Calculated properties

Crystal  Space group  Theory  Result
Ga4Al3P2As5  Imm2  r2SCAN meta-GGA  energy of formation -0.5 eV per atom
monoclinic PbAs  C2/m, monoclinic  r2SCAN+rVV10  shortest distance from As to its first shell of neighbours 2.431 Å; longest distance from As to its first shell of neighbours 2.432 Å